First-principles data

## rutile SnO2, gallium–niobium defect pair (Ga(Sn)–Nb(Sn)), charge 0, atom: O with 1 Nb at 1.92 Å, 1 Sn at 2.09 Å and 1 Ga at 2.17 Å, 1.9 Å from the defect
HSE06 ΔSCF on r2SCAN geometries results
remark: such values missed their lab check
O 1s core-level shift relative to the perfect crystal: -0.03 eV

## amorphous phase of In-Ga-Zn-O with 1:1:2 cation stoichiometry, O atom (of a hydroxyl; neighbours Zn at 1.94 Å (which has 4 O), Zn at 2.14 Å (5 O), Zn at 2.16 Å (4 O); H at 0.967 Å; 0.97 Å from the defect) at interstitial H (charge +1; as a hydroxyl; nearest metals Zn at 2.5 Å, Zn at 2.6 Å, Zn at 2.6 Å, Zn at 2.9 Å and Zn at 3.0 Å)
HSE06 ΔSCF on r2SCAN geometries results
remark: a learned potential made the glass; includes a lasting rearrangement of the glass; without the cell's charged background, about 0.2 eV higher per unit of positive charge
ΔBE(O 1s) relative to the O mean in the defect-free film: 2.08 eV

## SiO2/Si3N4 interface, O atom (bonded to 2 Si at 1.65 to 1.67 Å with an angle of 140°; 2.4 Å from the defect's centre; 2.7 Å into the amorphous SiO2 from the interface) at an O vacancy (charge 0; 4.0 Å into the amorphous SiO2 from the interface) in a stack
HSE06 ΔSCF results
remark: atoms' shifts narrowly missed their lab check; one small model of the interface
O 1s core-level shift relative to the same atom in the defect-free structure: -0.26 eV

## α-cristobalite SiO2(101) with 4.9 single silanols per nm², O atom (in C2H6GaO3; bonded to H and O; accepting 2 H bonds from O, donating an H bond to O) of the adsorbed product of the step O-GaMe2* + O3 → O-GaMe(CH2-OOOH)* (earlier: GaMe3 binds at O-H and loses Me as CH4), coverage 0.61 per nm²
PBEsol ΔSCF on r2SCAN+rVV10 geometries results
remark: not checked against measurements; the product may have lower forms
O 1s BE shift (reference: O attached to O in O3 vapor): -3.08 eV

## amorphous indium-zinc oxide (2:1 In:Zn), O atom (of a hydroxyl; neighbours In at 2.22 Å (which has 6 O), In at 2.24 Å (6 O), In at 2.65 Å (6 O); H at 0.974 Å; 0.97 Å from the defect) at interstitial H (charge -1; as a hydroxyl; nearest metals Zn at 2.6 Å, In at 2.7 Å, In at 2.8 Å, Zn at 2.9 Å and In at 3.1 Å)
r2SCAN ΔSCF results
remark: a learned potential made the glass; it may ionize in a larger cell; metals trap two of the electrons, and in HSE06 such forms are almost never as stable as charge +1; without the cell's charged background, about 0.2 eV higher per unit of positive charge
ΔBE(O 1s) relative to the O mean in the defect-free film: 1.33 eV

## amorphous InGaZnO4 of low density (4.75 g/cm³), O atom (of a hydroxyl; neighbours Ga at 1.83 Å (which has 4 O), Zn at 2.01 Å (4 O); H at 0.975 Å; 0.97 Å from the defect) at interstitial H (charge -1; as a hydroxyl; nearest metals Ga at 2.3 Å, Zn at 2.4 Å, In at 2.6 Å, Zn at 2.9 Å and In at 3.0 Å)
HSE06 ΔSCF on r2SCAN geometries results
remark: a learned potential made the glass; metals trap two of the electrons, and in HSE06 such forms are almost never as stable as charge +1; without the cell's charged background, about 0.2 eV higher per unit of positive charge
ΔBE(O 1s) relative to the O mean in the defect-free film: 1.32 eV

## amorphous In-Ga-Zn oxide (In:Ga:Zn = 1:3:2), O atom (neighbours Ga at 1.80 Å (which has 4 O), Ga at 1.83 Å (4 O), Ga at 2.34 Å (5 O); 2.99 Å from the defect) at an O vacancy (charge +2; the missing O was bonded to 1 Ga and 2 Zn; nearest metals Zn at 2.4 Å, Zn at 2.6 Å, Ga at 2.8 Å, Ga at 3.4 Å and Ga at 3.4 Å)
HSE06 ΔSCF on r2SCAN geometries results
remark: not checked against measurements; a learned potential made the glass; without the cell's charged background, about 0.2 eV higher per unit of positive charge
ΔBE(O 1s) relative to the O mean in the defect-free film: 0.01 eV

## β-Ga2O3 (C2/m), hafnium replacing gallium (Hf(Ga)), charge +1, on the Ga site with 6 O at 1.94 to 2.07 Å, atom: O with 2 Ga at 1.86 to 1.99 Å and 1 Hf at 2.01 Å, 2.0 Å from the defect
PBEsol ΔSCF on r2SCAN geometries results
remark: such values missed their lab check
O 1s core-level shift relative to the same site in the perfect crystal: 0.62 eV
O 1s core-level binding energy shift relative to the average over O sites in the perfect crystal: 0.40 eV

## amorphous phase of In-Ga-Zn-O with 4:1:1 cation stoichiometry, hydroxyl's O at interstitial H (charge -1; with two electrons trapped on metals)
r2SCAN ΔSCF results
remark: a learned potential made the glass; without the cell's charged background, about 0.2 eV higher per unit of positive charge; some sites may ionize in a larger cell; some sites aren't minima in HSE06; some sites include a lasting rearrangement of the glass; most sites are probably less stable than at charge +1
mean O 1s core-level binding-energy shift over 16 sites (relative to the O mean in the defect-free film): 1.10 eV
E_b(O 1s, lowest of 16 sites) − E_b(O 1s, defect-free film mean): 0.43 eV
O 1s BE shift vs. the defect-free film's O mean (highest of 16 sites): 1.99 eV
O 1s XPS binding-energy shift from the element's average in the defect-free film (mean over the 3 sites 2-fold coordinated by In): 1.15 eV
relative O 1s binding energy (O mean in the defect-free film set to zero), mean across the 3 sites with 2 In + 1 Zn coordination: 0.65 eV
O 1s XPS binding-energy shift from the element's average in the defect-free film (mean over the 4 sites 3-fold coordinated by In): 1.28 eV

## SiO2-covered Si(001) (model #3), O atom (bonded to 2 Si at 1.61 to 1.62 Å with an angle of 157°; 4.7 Å into the amorphous SiO2 from the interface) in a stack
PBEsol ΔSCF on HSE06 geometries results
remark: atoms' shifts narrowly missed their lab check; one small model of the interface
O 1s core-electron binding energy shift (ΔCEBE), with the a-SiO2 interior average set to zero: 0.13 eV
initial-state shift ΔE_B of the O 1s level relative to its mean in the interior of the amorphous SiO2: 0.19 eV
O 1s binding-energy shift due to final-state effects (reference: average line inside the amorphous SiO2 film): -0.06 eV

## amorphous indium-zinc oxide (1:1 In:Zn), O atom (neighbours Zn at 1.93 Å (which has 5 O), Zn at 1.98 Å (4 O), Zn at 2.01 Å (4 O), In at 2.25 Å (6 O)), pristine, quenched model 3
HSE06 ΔSCF on r2SCAN geometries results
remark: not checked against measurements; a learned potential made the glass
ΔBE(O 1s) relative to the O mean in the defect-free film: -0.13 eV

## zincite (ZnO), silicon–vacancy defect pair (Si(Zn)–v(Zn)), charge 0, atom: O with 1 Si at 1.67 Å and 3 Zn at 2.10 to 2.19 Å, 1.7 Å from the defect
PBEsol ΔSCF on r2SCAN geometries results
remark: such values missed their lab check
O 1s core-level shift relative to the perfect crystal: 1.21 eV

## SiO2 on relaxed Si0.5Ge0.5(001), O atom (bonded to 2 Si at 1.62 to 1.63 Å with an angle of 137°; 5.7 Å into the amorphous SiO2 from the interface) in a stack
PBEsol ΔSCF on HSE06 geometries results
remark: atoms' shifts narrowly missed their lab check; one small model of the interface; the alloy is an ordered stand-in
O 1s core-electron binding energy shift (ΔCEBE), with the a-SiO2 interior average set to zero: -0.02 eV
initial-state shift ΔE_B of the O 1s level relative to its mean in the interior of the amorphous SiO2: 0.05 eV
O 1s binding-energy shift due to final-state effects (reference: average line inside the amorphous SiO2 film): -0.07 eV

## TiN(001)/HfO2(010)/TiN(001) heterostructure with HfO2 in the monoclinic phase, O atom (bonded to 3 Hf at 2.08 to 2.12 Å; 3.1 Å from the defect's centre; 4.3 Å into the monoclinic HfO2(010) from the electrode's outer plane) at N on O's site (4.3 Å into the monoclinic HfO2(010) from the electrode's outer plane) in a stack
PBEsol ΔSCF on r2SCAN geometries results
remark: atoms' shifts narrowly missed their lab check; one small model of the interface; the stack has a lower, rebuilt form; includes a wider rearrangement of the stack; the shift's zero is unsure by a few tenths of an eV
O 1s core-level shift relative to the mean binding energy 3 to 5.5 Å from the metal in defect-free monoclinic HfO2(010): 0.34 eV
O 1s binding energy shift due to initial-state effects, taking as reference the mean line 3 to 5.5 Å from the metal in the defect-free monoclinic HfO2(010) film: 0.40 eV
O 1s core-level shift due to final-state effects, taking as reference the mean line 3 to 5.5 Å from the metal in the defect-free monoclinic HfO2(010) film: -0.06 eV

## diamond cubic Si (Fd-3m), oxygen–oxygen defect pair (O(i)–O(i)), charge 0, atom: O with 2 Si at 1.62 to 1.65 Å, part of the defect
PBEsol ΔSCF on r2SCAN geometries results
remark: such values missed their lab check; one k-point can split like atoms by about 0.3 eV
O 1s XPS chemical shift vs. interstitial O (q = 0): 0.04 eV

## amorphous phase of In-Ga-Zn-O with 1:1:4 cation stoichiometry, O atom (neighbours Ga at 1.87 Å (which has 3 O), Zn at 1.98 Å (4 O), In at 2.28 Å (5 O), In at 2.57 Å (6 O); 2.77 Å from the defect) at an O vacancy holding two H (charge 0; as two H on metals; the missing O was bonded to 2 Ga and 1 Zn; nearest metals Zn at 1.9 Å, Ga at 1.9 Å, Ga at 2.1 Å, Ga at 3.0 Å and Ga at 3.1 Å)
r2SCAN ΔSCF results
remark: not checked against measurements; a learned potential made the glass; includes a lasting rearrangement of the glass
ΔBE(O 1s) relative to the O mean in the defect-free film: -0.14 eV

## amorphous In-Ga-Zn oxide (In:Ga:Zn = 5:1:6), O atom (of a hydroxyl; neighbours In at 2.16 Å (which has 6 O), Zn at 2.16 Å (5 O), Zn at 2.18 Å (5 O); H at 0.966 Å; 0.97 Å from the defect) at interstitial H (charge +1; as a hydroxyl; nearest metals Zn at 2.6 Å, Zn at 2.6 Å, In at 2.6 Å, Zn at 2.8 Å and Zn at 2.8 Å)
LAK ΔSCF on r2SCAN geometries results
remark: a learned potential made the glass; includes a lasting rearrangement of the glass; without the cell's charged background, about 0.2 eV higher per unit of positive charge
ΔBE(O 1s) relative to the O mean in the defect-free film: 1.37 eV

## amorphous Al2O3 with 7.2 F per nm², O atom (bonded to O and Al of the surface) of adsorbed atomic O, coverage 0.90 per nm²
PBEsol ΔSCF on r2SCAN+rVV10 geometries results
remark: not checked against measurements; one small patch, and a learned potential made the glass; the surface is metastable, as it has a lower form; a bond of the surface opens; less sure, as electrons probably drifted into a level that the hole pulls down
O 1s CLS relative to O coordinated to 2 H in an isolated H2O molecule: -1.20 eV

## amorphous indium-zinc oxide (1:2 In:Zn), O atom (of a hydroxyl; neighbours Zn at 1.90 Å (which has 4 O), Zn at 2.05 Å (4 O); H at 1.007 Å; 1.01 Å from the defect) at interstitial H (charge -1; as a hydroxyl; nearest metals Zn at 2.3 Å, Zn at 2.4 Å, Zn at 2.5 Å, In at 2.8 Å and Zn at 3.0 Å)
LAK ΔSCF on r2SCAN geometries results
remark: a learned potential made the glass; metals trap two of the electrons, and in HSE06 such forms are almost never as stable as charge +1; without the cell's charged background, about 0.2 eV higher per unit of positive charge
ΔBE(O 1s) relative to the O mean in the defect-free film: 0.77 eV

## monoclinic HfO2 (P21/c), selenium replacing oxygen (Se(O)), charge +2, on the O site with 3 Hf at 2.04 to 2.14 Å, atom: O with 1 Se at 1.92 Å and 3 Hf at 2.13 to 2.25 Å, 1.9 Å from the defect
r2SCAN ΔSCF results
remark: such values missed their lab check
O 1s core-level shift relative to the same site in the perfect crystal: 1.59 eV
O 1s core-level binding energy shift relative to the average over O sites in the perfect crystal: 1.35 eV
initial-state contribution to the O 1s core-level shift relative to the same site in the perfect crystal: 2.08 eV
ΔE_B(O 1s) due to final-state effects (vs. the same site in the pristine host): -0.49 eV

## hafnon (HfSiO4), vacancy–vacancy defect pair (v(O)–v(Si)), charge -2, atom: O with 2 Hf at 1.96 Å, 1.8 Å from the defect
HSE06 ΔSCF on r2SCAN geometries results
remark: such values missed their lab check
O 1s core-level shift relative to the perfect crystal: -2.70 eV

## HfO2/SiO2 on Si(001) (model 2), O atom (bonded to 2 Si at 1.61 Å with an angle of 131°; 2.9 Å into the amorphous SiO2 from the SiO2/HfO2 interface nearest the channel's lower face) in a stack
r2SCAN ΔSCF on HSE06 geometries results
remark: atoms' shifts narrowly missed their lab check; one small model of the interface
O 1s binding energy shift with respect to the average peak position within the amorphous SiO2 on the upper surface of the channel: -0.60 eV